Computed values

## AgZn$_{2}$InS$_{4}$ (#121), neutral Zn-site vacancy (VZn), Zn-rich
DFT-r2SCAN results
formation energy: 4.0 eV